PBEsol gives Cu2 Ni1 Pt1 (P4/mmm) (with the lattice vectors of Cu<sub>2</sub>NiCo) a min. optical phonon freq. at Γ (imag. as negative) of 173.5 cm^-1.
HSE06 gives 4H-silver (P6<sub>3</sub>/mmc) ((0001) biaxial strain, ε = -1%) a min. optical phonon freq. at Γ (imag. as negative) of 42.82 cm^-1.
PET-MAD-S 1.6 (machine-learned potential) predicts that Hf2 N6 Ti3 Zr1 (C2/m) (ε_[100] = -0.8%, uniaxial) has a min. optical phonon freq. at Γ (imag. as negative) of 108.1 cm^-1.
PBEsol gives ordered GaP<sub>0.6</sub>As<sub>0.2</sub>Sb<sub>0.2</sub> (R3m) a min. optical phonon freq. at Γ (imag. as negative) of 39.11 cm^-1.
SevenNet-0 (machine-learned potential) gives Ba2V2Se2OF2 (I4/mmm) (-0.75% uniaxial strain along [100]) (remark: not the ground state) a min. optical phonon freq. at Γ (imag. as negative) of -201.5 cm^-1.
r2SCAN predicts that L12 HfPt3 (Pm-3m) (-2.25% biaxial strain in the (001) plane) has a min. optical phonon freq. at Γ (imag. as negative) of 106.2 cm^-1.
SevenNet-0 (machine-learned potential) predicts that Li2 Na1 Sb1 (Amm2) has a min. optical phonon freq. at Γ (imag. as negative) of -46.40 cm^-1.
PBEsol predicts that ordered YIn<sub>1.5</sub>Ga<sub>1.5</sub>N<sub>4</sub> (P3m1) has a min. optical phonon freq. at Γ (imag. as negative) of 29.14 cm^-1.
HSE06 gives CsPdH3 (P63/mmc) a min. optical phonon freq. at Γ (imag. as negative) of -1167 cm^-1.
HSE06 gives Co2 Y3 Zn1 (P4/mmm) a min. optical phonon freq. at Γ (imag. as negative) of 82.20 cm^-1.
r2SCAN+D3(BJ) gives rhombohedral Se (R-3) (at 2 GPa) a min. optical phonon freq. at Γ (imag. as negative) of 85.04 cm^-1.
r2SCAN gives chromium diarsenide (P6<sub>3</sub>/mmc) a min. optical phonon freq. at Γ (imag. as negative) of 70.39 cm^-1.
r2SCAN+D3(BJ) predicts that ordered Ga<sub>0.75</sub>Al<sub>0.25</sub>P<sub>0.5</sub>As<sub>0.5</sub> (Pmm2) (at 1 GPa) has a min. optical phonon freq. at Γ (imag. as negative) of 73.69 cm^-1, an average ε<sub>∞</sub> of 9.450 and a static refractive index n(0) averaged over directions of 3.074.
PET-OMAD-S (machine-learned potential) gives C4 Hf1 Sn1 Zr2 (P3m1) a min. optical phonon freq. at Γ (imag. as negative) of 57.30 cm^-1, an average lattice thermal conductivity at 300 K of 27.86 W m-1 K-1, a κ<sub>ph</sub>(300 K) perpendicular to the c axis of 35.94 W m-1 K-1, a lattice thermal conductivity κ<sub>L</sub> along c at 300 K of 11.71 W m-1 K-1 and an average κ<sub>L</sub> at 300 K (isotopically pure) of 31.34 W m-1 K-1.
MACE-MPA-0 (machine-learned potential) predicts that WTaRh6 (P-6m2) has a min. optical phonon freq. at Γ (imag. as negative) of 99.77 cm^-1.
PET-MAD-S 1.6 (machine-learned potential) predicts that β-MgAgSb (P4/nmm) has a min. optical phonon freq. at Γ (imag. as negative) of 47.53 cm^-1.
SOGGA11 gives In1 Rh1 Ru1 Sn1 (F-43m) a min. optical phonon freq. at Γ (imag. as negative) of 126.6 cm^-1.
HSE06 predicts that Hf1 Zn1 Zr1 (I4mm) has a min. optical phonon freq. at Γ (imag. as negative) of 142.2 cm^-1.
PET-OMat-S (machine-learned potential) gives SRO (Imma) a min. optical phonon freq. at Γ (imag. as negative) of 53.06 cm^-1.
HSE06 predicts that Cs1 S2 Sc1 (P6<sub>3</sub>/mmc) has a min. optical phonon freq. at Γ (imag. as negative) of 47.78 cm^-1.
PBEsol predicts that ordered Sc<sub>0.25</sub>Ga<sub>0.5</sub>Al<sub>0.25</sub>N (I-4) has a min. optical phonon freq. at Γ (imag. as negative) of 201.3 cm^-1, an average ε<sub>∞</sub> of 5.984, a static refractive index n(0) averaged over directions of 2.446 and an extraordinary minus ordinary refractive index of 0.012.
PET-MAD-S 1.6 (machine-learned potential) predicts that TaN (P-62m) (at 8 GPa) has a min. optical phonon freq. at Γ (imag. as negative) of 165.9 cm^-1.
HISS predicts that GeCu2O4 (Fddd) has a min. optical phonon freq. at Γ (imag. as negative) of 122.0 cm^-1.
PBEsol gives Y2O2Se (P-3m1) (-3% uniaxial strain along [11-20]) a min. optical phonon freq. at Γ (imag. as negative) of 137.9 cm^-1, an average lattice thermal conductivity at 300 K of 15.86 W m-1 K-1, a κ<sub>ph</sub>(300 K) perpendicular to the c axis of 16.72 W m-1 K-1, a lattice thermal conductivity κ<sub>L</sub> along c at 300 K of 14.14 W m-1 K-1 and an average κ<sub>L</sub> at 300 K (isotopically pure) of 16.56 W m-1 K-1.
PBEsol gives SrCuNiP2 (I-4m2) a min. optical phonon freq. at Γ (imag. as negative) of 97.48 cm^-1, an e-ph resistivity at 300 K (I ∥ ab) of 18.12 μΩ·cm, a phonon-limited resistivity along the c axis at 300 K of 16.81 μΩ·cm, an electron-phonon coupling constant λ of 0.250 and an electronic mean free path at T = 300 K of 10.69 nm.
MACE-MPA-0 (machine-learned potential) predicts that Al2 As5 In4 N1 (Pm) has a min. optical phonon freq. at Γ (imag. as negative) of 44.58 cm^-1.
PET-MAD-S 1.6 (machine-learned potential) gives In2 Pb1 (C2/m) a min. optical phonon freq. at Γ (imag. as negative) of 23.16 cm^-1.
PET-OMat-S (machine-learned potential) gives Ca1 Ga2 N4 Zn2 (Cm) a min. optical phonon freq. at Γ (imag. as negative) of 94.73 cm^-1.
PET-OMAD-S+D3(BJ) (machine-learned potential) predicts that Ga3 S2 Se1 Te3 Tl3 (P1) (at 3 GPa) has a min. optical phonon freq. at Γ (imag. as negative) of 31.89 cm^-1.
PET-OMat-S (machine-learned potential) gives Au2SnSb (R-3m) (-1.5% biaxial strain in the (11-20) plane) a min. optical phonon freq. at Γ (imag. as negative) of 67.70 cm^-1.
PET-OMAD-S (machine-learned potential) gives C2 Ga1 Nb3 (P6<sub>3</sub>/mmc) a min. optical phonon freq. at Γ (imag. as negative) of 63.00 cm^-1.
AM05 gives Ga2 In1 Ti1 (P4/mmm) a min. optical phonon freq. at Γ (imag. as negative) of 111.0 cm^-1.